According to r²SCAN, CaLu2 in Fd-3m has a cell volume per atom of 34.7 A^3/atom.
According to r²SCAN, KCe₂CuS₅ in I4/mcm has an electron density-of-states effective mass of 12 m_0, an effective conduction band density of states (300 K) of 1e+21 cm⁻³, an energy offset of the second conduction band from the first of 0.00 eV, a hole effective mass m_h* of 1.1 m_0, a m*_DOS,h of 2.3 m_0 and a N_V (300 K) of 9e+19 cm⁻³.
According to r²SCAN, Ca₂Ru₂O₇ in Ima2 has a magnetic ordering temperature in the mean-field approximation of 488 K, a paramagnetic Curie–Weiss temperature of -547 K and a magnon band width of 131 meV.
According to r²SCAN+U, AlCrSnO6 in P42nm has a bulk modulus K of 223 GPa.
At the r²SCAN level, Co₆Zn₂CN in P4/mmm shows a J_s of 0.73 T and an electron spin polarisation at ε_F of -52 %.
At the r²SCAN level, WPt₂ in Cmcm shows a product of resistivity and electron mean free path along the least favourable axis of 31.5 ×10⁻¹⁶ Ω m².
According to r²SCAN, CsCl-type TiFe has a color coordinate L* of 81, a CIELAB a* of 1, a CIELAB yellow-blue coordinate b* of -1 and a chroma (C*_ab) of 1.
At the r²SCAN level, BaCaLa₂Ni in P4/mmm shows a color coordinate L* of 80, a CIELAB a* of 3, a CIELAB yellow-blue coordinate b* of 0.00 and a chroma (C*_ab) of 3.
According to r²SCAN+rVV10, SrRu₄Bi₁₂ in Im-3 has an asymmetry parameter η of the Bi EFG tensor of 0.28, a modulus of the bismuth nuclear quadrupole coupling e²Qq/h of 457 MHz and a max. NQR freq. (Bi) of 75.7 MHz.
According to r²SCAN, Sr3In2Sn2 in Immm has a shear modulus of 23.9 GPa, an E-modulus of 58.7 GPa, a Poisson's coefficient ν of 0.23, a ρ of 5.07 g/cm³, a bulk modulus under hydrostatic loading of 35.6 GPa and a universal anisotropy index A^U of 0.42.
According to r²SCAN+U, Ba₂CuUO₆ in I4/m has a mean combined spin moment of each Cu atom and the polarization it induces of 1 μ_B.
At the r²SCAN+rVV10 level, UHSeI in R3m shows a U 6d orbital occupancy per atom of 2.6, a U 5f orbital occupancy per atom of 2.9, a uranium 5f band centre (filled states only, valence band top at zero) of -0.76 eV, a H 1s orbital occupancy per atom of 1.0, a hydrogen 1s band centre (filled states only, valence band top at zero) of -3.96 eV and a Se 4p orbital occupancy per atom of 4.3.
At the r²SCAN+rVV10 shifted to the HSE06 gap level, γ-nitrogen (N) shows a threshold energy for direct absorption of 1 per micrometer of 9.80 eV, a calculated absorption onset relative to the band gap of 0.68 eV, a threshold energy for direct absorption of 10 per micrometer of 10.24 eV, a direct optical absorption coefficient α at λ = 589 nm of 0.00 per μm and an ideal solar cell efficiency η (thickness L = 0.5 μm, direct absorption) of 0.0 %.
At the r²SCAN+rVV10 level, C₈H₈S₄ in P2₁/c shows an average electron effective mass of 2.90 m_0.
At the r²SCAN level, AgSnSbS₄ in Imma shows a nearest-neighbour Ag–S distance of 2.53 angstrom, a nearest-neighbour Sn–S distance of 2.54 angstrom and a nearest-neighbour Sb–S distance of 2.74 angstrom.
According to r²SCAN, Lu₂Mo₃O₁₂ in C2/c has a bulk modulus K of 85 GPa.